Relaxed structures from a DFT study of interstitial H near the interface of HfO2/SiO2 on Si(001)

They can include metastable forms and reference structures, such as a clean host or a free molecule. Learned potentials proposed many of the starting structures, and made any amorphous part.

A periodic cell (H5Hf33O130Si122, charge -1), relaxed in r2SCAN:
290
Lattice="10.8885 0 0 0 10.8885 0 1.0762 -0.3654 37.9438" pbc="T T T"
O 2.87 2.732 0.157
O 8.346 8.15 0.213
Si 4.047 3.861 0.278
Si 2.039 7.059 0.326
Si 9.503 9.293 0.252
Si 1.607 1.729 0.399
Si 4.135 9.409 0.41
Si 7.242 6.99 0.482
Si 7.537 1.829 0.588
Si 9.208 3.603 0.605
Si 0.277 8.154 1.52
Si 2.85 0.064 1.611
Si 8.515 0.038 1.711
Si 5.692 2.804 1.66
Si 3.046 5.479 1.699
Si 5.662 8.207 1.729
Si 0.126 2.774 1.843
Si 8.335 5.406 1.8
Si 4.292 1.392 2.975
Si 9.816 6.813 2.991
Si 1.554 9.537 2.99
Si 7.059 9.588 3.036
Si 1.583 4.172 3.057
Si 4.362 6.818 3.113
Si 9.807 1.313 3.193
Si 6.948 4.126 3.16
Si 5.651 0.038 4.379
Si 8.368 2.721 4.44
Si 2.947 2.754 4.371
Si 0.237 5.5 4.434
Si 2.934 8.199 4.381
Si 8.427 8.181 4.362
Si 0.278 -0.042 4.486
Si 5.66 5.486 4.531
Si 1.625 1.385 5.784
Si 6.999 1.375 5.781
Si 4.268 4.096 5.799
Si 9.752 4.106 5.774
Si 1.588 6.856 5.78
Si 7.076 6.853 5.8
Si 9.754 9.512 5.793
Si 4.304 9.554 5.761
Si 8.377 0.007 7.115
Si 0.229 2.738 7.132
Si 5.651 2.742 7.138
Si 2.925 5.482 7.137
Si 5.679 8.203 7.139
Si 2.967 0.029 7.158
Si 8.407 5.462 7.162
Si 0.221 8.169 7.162
Si 4.327 1.392 8.526
Si 9.73 1.371 8.48
Si 1.575 4.124 8.496
Si 7.012 4.094 8.5
Si 4.309 6.82 8.495
Si 9.757 6.819 8.539
Si 1.583 9.54 8.5
Si 7.042 9.558 8.509
Si 11.068 -0.013 9.836
Si 2.964 2.792 9.845
Si 5.704 0.036 9.873
Si 8.358 2.716 9.856
Si 11.106 5.45 9.89
Si 5.659 5.454 9.868
Si 2.961 8.189 9.86
Si 8.378 8.184 9.886
Si 1.569 1.389 11.086
Si 9.691 4.091 11.205
Si 1.593 6.829 11.223
Si 6.998 6.822 11.235
Si 4.36 9.548 11.202
Si 7.035 1.369 11.295
Si 4.326 4.114 11.283
Si 9.716 9.544 11.277
Si 2.972 0.092 12.417
Si 11.064 2.661 12.448
Si 2.969 5.524 12.615
Si 8.343 5.46 12.591
Si 5.684 8.194 12.636
Si 11.117 8.176 12.591
Si 8.336 -0.032 12.705
Si 5.685 2.736 12.671
Si 1.533 4.049 13.724
Si 1.673 9.612 13.762
Si 4.285 1.32 13.946
Si 9.785 1.329 13.946
Si 9.737 6.816 13.945
Si 7.016 4.122 14.055
Si 4.255 6.936 14.054
Si 7.005 9.489 14.164
Si 2.626 2.524 15.083
Si 10.939 5.183 15.094
Si 0.557 0.185 15.182
Si 8.725 2.959 15.226
Si 3.28 8.787 15.247
Si 5.843 5.778 15.32
Si 5.101 10.41 15.257
Si 8.243 7.853 15.468
O 1.569 1.393 15.611
O 9.847 4.08 15.691
O 7.06 6.772 15.771
H 0.848 5.814 16.167
O 3.043 3.334 16.422
O 8.18 2.174 16.551
O 11.201 10.257 16.583
H 5.383 -0.043 16.655
O 5.07 5.441 16.709
O 2.494 8.675 16.711
O 8.919 8.122 16.941
Si 1.286 9.381 17.571
O 6.451 3.582 17.818
Si 7.823 2.743 18.035
Si 2.569 3.394 17.975
O 10.02 5.932 17.969
O 1.043 3.988 18.071
Si 5.291 4.674 18.113
Si 9.779 7.522 18.199
O 11.223 8.255 18.233
O 9.193 3.504 18.503
O 2.664 1.916 18.593
O 3.806 4.237 18.633
Si 10.479 4.518 18.651
O 1.958 10.287 18.724
O 7.361 1.584 19.035
O 5.947 5.594 19.262
Si 2.059 0.787 19.573
O 8.979 7.765 19.607
O 11.438 1.304 19.902
O 6.613 10.119 19.999
O 10.71 4.782 20.211
Si 7.483 0.586 20.3
O 9.092 0.314 20.395
Si 6.361 5.231 20.794
O 2.918 0.617 20.917
Si 10.347 1.071 21.05
O 7.801 4.559 21.054
Si 9.165 8.03 21.208
Hf 5.947 8.852 21.346
O 5.231 4.211 21.393
O 6.365 6.715 21.463
O 10.336 9.001 21.54
O 3.181 5.797 21.598
O 7.061 1.198 21.718
O 4.082 8.258 21.687
Hf 9.69 4.503 21.825
O 9.987 2.457 21.886
O 9.293 6.616 22.049
O 7.838 8.61 22.045
O 1.507 7.763 22.087
O 2.819 3.178 22.162
Si 3.836 4.421 22.154
O 10.973 0.31 22.335
Si 2.974 7.246 22.28
O 5.323 10.307 22.631
Hf 3.158 1.091 22.848
O 11.255 4.839 23.138
Hf 0.656 9.27 23.095
Hf 7.551 6.694 23.304
O 2.553 9.991 23.317
Hf 6.507 0.862 23.621
O 4.881 2.001 23.59
O 1.543 1.843 23.72
O 6.423 5.076 23.722
O 3.778 4.698 23.794
O 8.814 4.879 23.907
Hf 10.387 1.57 23.956
O 8.359 2.001 24.011
O 3.305 7.294 23.962
O 5.83 7.684 23.965
Hf 1.835 3.848 24.162
Hf 4.38 9.257 24.18
O 11.399 7.831 24.602
Hf 10.36 6.024 24.741
O 10.594 10.627 24.721
O 8.694 7.455 24.776
Hf 7.431 3.631 24.928
Hf 4.995 5.978 24.918
O 6.166 10.137 24.981
O 3.695 0.385 25.121
O 10.961 3.11 25.24
O 1.314 5.496 25.463
O 6.508 1.71 25.572
O 5.543 4.079 25.796
O 2.694 3.03 25.864
Hf 2.076 7.349 25.932
Hf 4.562 2.229 26.019
O 3.658 8.754 26.039
O 6.666 6.235 26.244
O 3.651 6.036 26.406
O 8.553 9.729 26.539
O 9.724 5.983 26.62
O 7.982 3.72 26.821
Hf 8.225 7.572 26.785
Hf 10.443 10.438 26.766
O 1.433 0.792 26.864
O 1.194 9.123 26.85
Hf 2.96 10.439 26.929
Hf 6.692 10.483 26.899
O 9.913 1.48 26.991
Hf 0.895 2.715 27.114
O 4.745 0.593 27.425
Hf 6.424 4.764 27.748
O 6.51 8.632 27.667
O 5.003 3.171 27.975
O 1.822 6.931 28.01
O 9.885 7.907 28.065
O 7.324 1.054 28.164
O 10.351 3.93 28.205
Hf 8.841 2.482 28.346
O 2.263 3.722 28.278
Hf 3.162 5.503 28.377
O 7.871 6.179 28.529
O 5.074 6.058 28.637
Hf 9.837 5.858 28.772
O 10.569 10.348 28.844
O 2.733 9.717 28.888
Hf 11.627 8.522 28.971
Hf 5.674 1.726 29.278
O 0.871 1.878 29.352
O 7.244 3.449 29.365
Hf 5.963 7.745 29.543
O 5.543 -0.228 29.875
O 3.713 1.516 29.862
O 11.029 6.911 30.109
Hf 2.336 2.933 30.186
O 9.23 1.876 30.256
O 2.891 5.077 30.312
O 7.552 8.507 30.371
Hf 3.737 10.334 30.466
Hf 10.87 0.49 30.574
H 6.344 6.345 30.631
O 9.507 4.663 30.755
O 4.503 8.385 30.78
O 11.677 9.357 30.879
O 5.838 2.562 31.25
Hf 7.909 3.236 31.384
O 1.925 0.856 31.585
O 1.046 3.699 31.633
Si 10.566 4.499 31.958
Si 7.753 8.491 31.956
O 3.48 3.388 32.071
Hf 11.146 7.859 32.136
O 7.179 4.85 32.247
O 2.421 7.213 32.192
O 9.896 0.168 32.308
O 9.176 7.845 32.285
Hf 2.499 5.191 32.4
Si 4.816 2.623 32.519
O 7.483 9.989 32.48
O 11.236 5.81 32.616
O 3.276 9.835 32.599
O 7.795 1.744 32.675
O 6.53 7.645 32.749
Si 2.759 0.46 32.938
O 4.257 1.136 32.882
O 4.781 5.95 32.936
Hf 4.111 7.929 32.876
Si 8.439 0.304 32.98
O 9.799 3.572 33.081
Si 6.432 5.986 33.074
O 5.415 3.325 33.862
O 11.252 8.736 33.926
O 1.963 0.745 34.294
O 2.454 5.226 34.375
O 7.205 5.946 34.53
O 8.364 0.151 34.613
Si 10.003 3.466 34.732
O 3.455 7.642 34.754
O 11.516 2.858 35.086
O 8.784 2.604 35.328
O 9.688 4.963 35.253
O 9.311 7.509 35.28
Si 1.965 1.921 35.422
O 3.487 2.526 35.357
Si 5.11 2.803 35.377
Si 2.491 6.481 35.388
Si 10.812 8.168 35.358
O 6.214 1.594 35.544
Si 8.526 6.103 35.459
Si 7.834 1.308 35.592
O 11.885 7.018 35.742
O 5.435 3.814 36.626
O 10.857 9.251 36.61
O 1.876 1.237 36.901
O 2.937 5.912 36.858
O 7.925 5.999 36.975
O 8.156 0.828 37.096
H 10.769 3.665 37.221
H 5.864 9.627 37.153
O 4.127 7.914 37.875

A periodic cell (H5Hf33O130Si122, charge -1), relaxed in r2SCAN:
290
Lattice="10.8885 0 0 0 10.8885 0 1.0762 -0.3654 37.9438" pbc="T T T"
O 2.883 2.737 0.174
O 8.336 8.119 0.224
Si 4.065 3.86 0.29
Si 9.485 9.269 0.266
Si 1.615 1.739 0.406
Si 2.026 7.043 0.368
Si 4.125 9.391 0.422
Si 7.536 1.794 0.548
Si 7.218 6.972 0.496
Si 9.203 3.579 0.601
Si 0.263 8.141 1.54
Si 2.843 0.055 1.611
Si 5.701 2.774 1.648
Si 8.504 0.022 1.712
Si 3.049 5.463 1.722
Si 5.651 8.195 1.747
Si 8.325 5.382 1.797
Si 0.12 2.761 1.85
Si 4.291 1.377 2.974
Si 9.801 6.792 2.996
Si 1.547 9.529 2.995
Si 7.052 9.575 3.046
Si 1.578 4.157 3.068
Si 4.357 6.805 3.131
Si 9.8 1.296 3.194
Si 6.945 4.098 3.158
Si 5.643 0.024 4.385
Si 2.943 2.736 4.374
Si 8.364 2.703 4.444
Si 0.228 5.485 4.44
Si 2.925 8.189 4.388
Si 8.418 8.164 4.368
Si 5.658 5.462 4.532
Si 0.27 10.832 4.491
Si 1.619 1.369 5.787
Si 6.992 1.36 5.785
Si 4.262 4.079 5.803
Si 9.746 4.088 5.779
Si 1.579 6.843 5.784
Si 7.069 6.833 5.804
Si 4.297 9.54 5.767
Si 9.747 9.496 5.796
Si 8.371 -0.008 7.117
Si 0.223 2.722 7.135
Si 5.644 2.725 7.141
Si 2.918 5.468 7.138
Si 5.67 8.184 7.14
Si 2.959 0.013 7.163
Si 8.401 5.445 7.166
Si 0.213 8.154 7.166
Si 4.32 1.375 8.529
Si 9.723 1.356 8.482
Si 1.568 4.11 8.495
Si 7.003 4.078 8.503
Si 4.3 6.804 8.499
Si 9.75 6.803 8.542
Si 1.576 9.524 8.505
Si 7.035 9.541 8.508
Si 11.059 -0.029 9.839
Si 2.957 2.778 9.844
Si 5.697 0.017 9.873
Si 8.348 2.7 9.858
Si 5.651 5.439 9.871
Si 11.1 5.435 9.89
Si 2.953 8.174 9.865
Si 8.37 8.169 9.885
Si 1.561 1.376 11.083
Si 9.682 4.079 11.204
Si 1.584 6.812 11.226
Si 6.992 6.809 11.235
Si 4.357 9.53 11.206
Si 7.026 1.351 11.296
Si 4.317 4.097 11.283
Si 9.706 9.528 11.278
Si 2.969 0.082 12.41
Si 11.051 2.647 12.443
Si 2.96 5.504 12.616
Si 8.34 5.454 12.592
Si 5.679 8.173 12.643
Si 11.106 8.16 12.592
Si 8.325 -0.05 12.708
Si 5.675 2.719 12.67
Si 1.516 4.033 13.72
Si 1.669 9.598 13.746
Si 4.274 1.306 13.95
Si 9.775 1.316 13.942
Si 7.011 4.109 14.042
Si 9.728 6.808 13.958
Si 4.251 6.907 14.057
Si 6.996 9.472 14.173
Si 2.608 2.51 15.077
Si 10.928 5.168 15.097
Si 0.55 0.167 15.165
Si 8.712 2.949 15.218
Si 3.272 8.759 15.227
Si 5.841 5.749 15.326
Si 5.086 10.391 15.258
Si 8.23 7.839 15.489
O 1.56 1.373 15.615
O 9.834 4.065 15.692
O 7.049 6.752 15.777
H 0.833 5.793 16.176
O 3.015 3.349 16.404
O 8.143 2.172 16.536
O 11.178 10.214 16.548
H 5.361 -0.068 16.658
O 5.095 5.38 16.722
O 2.47 8.624 16.68
O 8.887 8.102 16.975
Si 1.265 9.336 17.531
O 6.428 3.517 17.913
Si 7.82 2.694 18.043
Si 2.546 3.392 17.957
O 9.983 5.909 17.989
O 1.023 3.985 18.073
Si 5.281 4.636 18.141
Si 9.762 7.5 18.222
O 11.213 8.22 18.219
O 2.627 1.896 18.533
O 9.185 3.464 18.502
O 3.785 4.211 18.638
Si 10.456 4.495 18.661
O 1.944 10.257 18.666
O 7.425 1.476 19
O 5.916 5.577 19.288
Si 2.026 0.759 19.498
O 9.01 7.76 19.653
O 11.408 1.257 19.862
O 6.61 10.056 20.028
O 10.685 4.746 20.222
Si 7.499 0.511 20.293
O 9.101 0.221 20.454
O 2.912 0.588 20.827
Si 6.356 5.199 20.809
O 7.789 4.51 21.04
Si 10.363 1.014 21.054
Si 9.171 7.998 21.263
O 5.247 4.17 21.427
Hf 5.924 8.808 21.394
O 6.366 6.658 21.52
O 4.064 8.196 21.595
O 7.056 1.182 21.683
O 3.188 5.76 21.696
O 10.335 8.955 21.658
Hf 9.659 4.444 21.83
O 9.991 2.4 21.878
O 2.836 3.148 22.146
O 9.293 6.565 22.077
O 7.831 8.563 22.077
Si 3.859 4.382 22.197
O 1.521 7.716 22.2
O 11.067 0.29 22.322
Si 3.008 7.233 22.339
Hf 3.149 1.027 22.732
O 5.302 10.276 22.656
O 11.239 4.773 23.106
Hf 0.696 9.264 23.168
Hf 7.551 6.66 23.349
O 2.617 9.984 23.342
Hf 6.554 0.835 23.58
O 4.857 1.924 23.573
O 1.615 1.793 23.73
O 6.43 5.028 23.833
O 3.828 4.605 23.854
O 8.822 4.863 23.93
Hf 10.44 1.545 23.962
O 8.4 1.973 24.025
O 3.376 7.296 24.015
O 5.851 7.662 24.012
Hf 1.821 3.832 24.141
Hf 4.411 9.285 24.338
Hf 10.418 6.056 24.668
O 11.442 7.889 24.712
O 10.666 10.621 24.744
O 8.738 7.481 24.752
O 6.29 10.134 24.943
Hf 7.472 3.612 25.014
Hf 5.005 5.96 24.985
O 3.82 0.277 25.248
O 10.994 3.057 25.246
O 1.384 5.516 25.339
O 6.545 1.689 25.551
Hf 4.483 2.243 25.715
O 2.674 3.085 25.88
O 5.561 4.04 25.963
Hf 2.106 7.317 26.045
O 3.724 8.751 26.181
O 6.691 6.317 26.297
O 9.8 5.962 26.526
O 3.723 6.06 26.524
O 8.706 9.817 26.454
Hf 6.972 -0.251 26.777
O 1.497 0.793 26.799
Hf 8.353 7.616 26.766
Hf 10.635 10.448 26.823
O 7.975 3.756 26.895
O 1.369 9.099 26.986
O 9.924 1.445 27.069
Hf 0.96 2.69 27.158
Hf 3.151 10.486 27.201
O 4.558 1.262 27.464
O 6.69 8.807 27.569
Hf 6.539 4.999 27.873
O 10.005 7.931 27.941
O 1.616 6.636 27.966
O 10.393 3.914 28.173
O 7.166 1.123 28.287
Hf 8.876 2.525 28.381
O 2.311 3.678 28.354
O 4.889 3.856 28.536
Hf 3.282 5.443 28.491
O 8.095 6.176 28.504
Hf 10.07 5.891 28.668
O 5.167 6.398 28.819
O 4.522 9.891 28.766
O 10.401 10.272 28.915
Hf 0.842 8.546 29.013
O 2.044 10.44 28.972
Hf 5.543 2.111 29.168
Hf 5.661 8.266 29.283
O 0.874 1.936 29.391
O 7.306 3.542 29.387
H 2.749 8.255 29.638
O 3.871 1.404 30.046
O 11.016 7.001 30.151
O 9.242 1.901 30.262
Hf 2.395 2.872 30.268
O 7.31 8.316 30.308
O 2.876 5.101 30.381
Hf 10.899 0.477 30.528
Hf 3.25 10.091 30.453
O 9.604 4.653 30.748
O 4.674 8.681 31.049
O 0.959 9.402 30.967
O 5.902 2.569 31.261
Hf 7.963 3.287 31.384
O 1.959 0.913 31.608
O 1.12 3.693 31.706
Si 7.687 8.493 31.859
Si 10.637 4.509 31.968
O 3.56 3.413 32.094
O 7.139 4.991 32.074
Hf 11.143 7.877 32.141
O 9.165 7.955 32.142
O 2.476 7.258 32.244
O 9.903 0.149 32.257
O 7.459 10.044 32.263
Hf 2.577 5.227 32.45
Si 4.882 2.617 32.537
O 11.285 5.839 32.621
O 7.85 1.782 32.667
O 3.159 9.86 32.729
O 6.566 7.645 32.774
Si 8.432 0.301 32.897
O 4.778 5.995 32.941
Si 2.791 0.523 32.979
O 4.301 1.164 32.986
Hf 4.116 8.017 32.978
O 9.813 3.628 33.096
Si 6.43 5.997 33.082
O 5.486 3.357 33.87
O 11.199 8.723 33.946
O 1.954 0.839 34.302
O 2.474 5.238 34.423
O 8.286 0.088 34.527
O 7.211 5.863 34.517
Si 10.02 3.465 34.742
O 3.466 7.654 34.858
O 11.544 2.928 35.113
O 8.838 2.523 35.288
O 9.658 4.929 35.32
O 9.282 7.477 35.278
Si 1.992 1.99 35.439
O 3.521 2.581 35.375
Si 5.149 2.825 35.381
Si 2.484 6.486 35.441
Si 10.781 8.147 35.374
Si 7.846 1.258 35.545
O 6.235 1.599 35.543
Si 8.502 6.073 35.482
O 11.864 7.01 35.763
O 5.473 3.819 36.645
O 10.819 9.233 36.624
O 1.892 1.28 36.906
O 2.897 5.889 36.911
O 7.87 6.005 36.986
O 8.185 0.775 37.051
H 10.781 3.653 37.23
H 5.854 9.596 37.157
O 4.117 7.89 37.906

A periodic cell (H5Hf33O130Si122, charge +1), relaxed in r2SCAN:
290
Lattice="10.8885 0 0 0 10.8885 0 1.0762 -0.3654 37.9438" pbc="T T T"
O 2.843 2.73 0.104
O 8.315 8.104 0.172
Si 4.024 3.852 0.268
Si 9.447 9.269 0.292
Si 1.587 1.731 0.413
Si 1.993 7.057 0.389
Si 4.093 9.389 0.41
Si 7.188 6.974 0.494
Si 7.495 1.798 0.566
Si 9.169 3.575 0.596
Si 2.82 0.053 1.608
Si 5.662 2.784 1.645
Si 0.233 8.151 1.556
Si 8.466 0.024 1.721
Si 3.024 5.461 1.71
Si 5.623 8.2 1.737
Si 0.094 2.768 1.842
Si 8.299 5.385 1.787
Si 4.261 1.382 2.971
Si 9.772 6.793 2.998
Si 1.525 9.538 3.001
Si 7.021 9.574 3.049
Si 1.553 4.16 3.063
Si 4.336 6.805 3.122
Si 9.778 1.3 3.189
Si 6.917 4.106 3.152
Si 5.619 0.033 4.382
Si 2.92 2.743 4.372
Si 8.342 2.711 4.435
Si 0.208 5.492 4.436
Si 2.908 8.191 4.382
Si 8.395 8.169 4.368
Si 5.639 5.471 4.529
Si 0.25 10.844 4.492
Si 1.6 1.378 5.787
Si 6.975 1.368 5.778
Si 4.244 4.086 5.797
Si 9.727 4.095 5.772
Si 1.562 6.849 5.778
Si 7.051 6.84 5.803
Si 4.278 9.546 5.762
Si 9.728 9.503 5.792
Si 8.356 0.003 7.111
Si 0.208 2.734 7.13
Si 5.631 2.736 7.134
Si 2.905 5.477 7.131
Si 5.656 8.196 7.136
Si 2.945 0.023 7.158
Si 8.388 5.455 7.161
Si 11.089 8.165 7.16
Si 4.311 1.385 8.521
Si 9.711 1.366 8.475
Si 1.557 4.121 8.49
Si 6.994 4.088 8.495
Si 4.289 6.814 8.491
Si 9.74 6.814 8.535
Si 1.564 9.534 8.498
Si 7.023 9.553 8.503
Si 11.052 -0.015 9.829
Si 2.952 2.791 9.834
Si 5.69 0.031 9.868
Si 8.343 2.714 9.85
Si 5.645 5.453 9.861
Si 11.095 5.451 9.884
Si 2.946 8.186 9.856
Si 8.364 8.185 9.877
Si 1.56 1.386 11.072
Si 9.68 4.092 11.194
Si 1.581 6.829 11.22
Si 6.986 6.824 11.223
Si 4.35 9.542 11.198
Si 7.024 1.365 11.288
Si 4.314 4.111 11.272
Si 9.702 9.544 11.269
Si 2.965 0.093 12.403
Si 11.058 2.663 12.43
Si 2.962 5.521 12.605
Si 8.339 5.472 12.575
Si 5.678 8.19 12.634
Si 11.108 8.184 12.583
Si 8.327 -0.03 12.7
Si 5.675 2.736 12.659
Si 1.525 4.047 13.709
Si 1.667 9.617 13.753
Si 4.279 1.317 13.934
Si 9.787 1.334 13.93
Si 9.732 6.825 13.938
Si 7.014 4.13 14.027
Si 4.251 6.924 14.049
Si 6.998 9.492 14.161
Si 2.623 2.525 15.062
Si 10.94 5.191 15.074
Si 0.561 0.198 15.171
Si 8.733 2.983 15.184
Si 3.277 8.775 15.224
Si 5.089 10.406 15.249
Si 5.853 5.774 15.309
Si 8.237 7.856 15.464
O 1.569 1.404 15.63
O 9.848 4.094 15.695
O 7.059 6.772 15.778
H 0.845 5.816 16.157
O 3.064 3.357 16.394
O 8.176 2.207 16.516
O 11.196 10.257 16.573
H 5.361 -0.048 16.651
O 5.116 5.415 16.723
O 2.483 8.645 16.693
O 8.902 8.111 16.961
Si 1.28 9.363 17.533
Si 2.601 3.399 17.939
O 6.483 3.568 17.927
Si 7.866 2.732 18.008
O 10.028 5.924 17.989
O 1.074 3.985 18.079
Si 5.313 4.665 18.125
Si 9.783 7.514 18.19
O 11.218 8.259 18.243
O 2.701 1.908 18.539
O 9.231 3.478 18.52
O 3.828 4.224 18.643
Si 10.507 4.506 18.63
O 1.968 10.262 18.696
O 7.462 1.508 18.963
O 5.938 5.599 19.302
Si 2.081 0.778 19.488
O 9.005 7.735 19.639
O 0.585 1.316 19.862
O 6.694 10.075 19.979
Si 7.556 0.554 20.24
O 10.736 4.768 20.209
O 9.151 0.268 20.436
O 2.945 0.608 20.848
Si 6.391 5.198 20.802
Si 10.418 1.052 21.025
O 7.84 4.556 21.092
Si 9.202 7.996 21.226
Hf 6.015 8.8 21.289
O 5.301 4.156 21.444
O 6.379 6.662 21.528
O 7.097 1.219 21.636
O 10.36 8.971 21.596
O 3.27 5.77 21.667
Hf 9.733 4.485 21.804
O 10.05 2.43 21.888
O 4.167 8.244 21.921
O 9.34 6.595 22.103
O 1.564 7.711 22.144
O 7.857 8.568 22.061
O 2.849 3.164 22.165
Si 3.903 4.374 22.187
O 11.095 0.304 22.301
Si 3.024 7.193 22.373
O 5.417 10.274 22.565
Hf 3.146 1.044 22.749
O 11.301 4.841 23.142
Hf 0.706 9.251 23.103
Hf 7.586 6.634 23.333
O 2.601 9.974 23.283
Hf 6.589 0.855 23.509
O 4.903 1.954 23.559
O 1.607 1.827 23.734
O 6.48 5.003 23.847
Hf 10.446 1.563 23.908
O 3.858 4.601 23.851
O 8.42 1.989 23.998
O 8.87 4.868 23.963
O 3.346 7.207 24.055
O 5.886 7.605 24.065
Hf 4.456 9.196 24.11
Hf 1.856 3.841 24.153
O 11.463 7.843 24.65
Hf 10.437 6.044 24.72
O 10.625 10.618 24.693
O 8.719 7.44 24.815
O 6.253 10.144 24.876
Hf 7.521 3.602 25.012
Hf 5.048 5.924 24.991
O 3.74 0.333 25.064
O 11.003 3.088 25.234
O 6.584 1.674 25.529
O 1.374 5.49 25.471
Hf 4.545 2.202 25.683
O 2.723 3.025 25.885
O 5.598 4.01 25.971
Hf 2.163 7.329 25.987
O 3.713 8.785 26.028
O 6.693 6.291 26.361
O 3.755 6.012 26.506
O 9.799 6.021 26.628
O 8.647 9.714 26.564
Hf 6.867 -0.257 26.725
Hf 10.546 10.468 26.735
O 1.47 0.79 26.827
Hf 8.301 7.554 26.808
O 8.002 3.759 26.91
O 1.26 9.126 26.866
Hf 3.047 10.496 26.897
O 9.917 1.469 26.989
Hf 0.944 2.728 27.115
O 4.676 0.932 27.353
O 6.468 8.849 27.559
Hf 6.499 4.893 27.899
O 1.996 6.954 28.052
O 7.256 1.124 28.174
O 10.381 3.893 28.175
O 9.968 7.848 28.219
O 2.231 3.801 28.3
Hf 8.859 2.466 28.364
O 4.872 3.725 28.529
Hf 3.406 5.477 28.47
O 8.011 6.128 28.569
Hf 9.923 5.782 28.744
O 10.637 10.335 28.823
O 5.215 6.41 28.865
Hf 0.861 8.538 28.931
O 2.759 9.761 28.88
Hf 5.579 1.868 29.202
O 0.896 1.875 29.344
O 7.299 3.453 29.395
Hf 5.74 8.355 29.387
O 5.401 10.536 29.679
O 3.693 1.539 29.886
O 11.331 6.746 30.108
Hf 2.306 2.993 30.174
H 1.28 6.199 30.188
O 9.266 1.855 30.258
O 2.656 5.253 30.336
O 7.372 8.224 30.332
Hf 3.603 10.404 30.537
Hf 10.872 0.473 30.563
O 9.577 4.647 30.744
O 4.397 8.507 30.901
O 11.723 9.294 30.864
O 5.872 2.453 31.229
Hf 7.934 3.221 31.398
O 1.896 0.821 31.581
O 1.073 3.662 31.722
O 3.577 3.477 31.932
Si 7.732 8.383 31.9
Si 10.589 4.49 31.996
O 7.054 4.9 32.059
O 9.206 7.799 32.094
O 9.894 0.082 32.274
O 2.392 7.23 32.295
Hf 11.183 7.901 32.253
O 7.501 9.92 32.316
Si 4.823 2.612 32.472
Hf 2.55 5.192 32.5
O 7.824 1.687 32.62
O 11.242 5.823 32.627
O 6.529 7.567 32.719
O 3.178 9.845 32.709
O 4.177 1.155 32.821
Si 8.424 0.23 32.933
O 4.717 5.959 32.929
Si 2.685 0.478 32.988
Hf 4.062 7.977 32.979
O 9.735 3.599 33.078
Si 6.376 5.924 33.078
O 5.402 3.31 33.822
O 11.141 8.794 33.973
O 1.869 0.785 34.303
O 2.432 5.212 34.438
O 7.175 5.827 34.492
O 8.263 0.062 34.551
Si 9.956 3.441 34.75
O 3.416 7.622 34.82
O 11.484 2.891 35.068
O 9.233 7.472 35.224
O 3.457 2.529 35.292
O 8.752 2.514 35.252
O 9.618 4.923 35.285
Si 1.925 1.954 35.447
Si 5.086 2.785 35.361
Si 10.714 8.162 35.403
O 6.172 1.555 35.48
Si 8.46 6.063 35.48
Si 2.429 6.471 35.462
Si 7.787 1.237 35.562
O 11.804 7.004 35.685
O 5.419 3.794 36.594
O 10.786 9.236 36.632
O 1.845 1.258 36.901
O 2.83 5.902 36.919
O 7.832 6.007 36.969
O 8.122 0.784 37.06
H 5.813 9.591 37.136
H 10.72 3.628 37.204
O 4.085 7.888 37.871
